{"formula": "CrTiZrN3", "sg": "Imm2", "case": "(010) surface, 6.6 Å film", "xc": "r2SCAN meta-GGA", "work function [eV]": 3.00}
{"formula": "orthorhombic Ag3Sn", "case": "(100) face, 12.2 Å film", "xc": "DFT (PBE)", "work function [eV]": 4.39}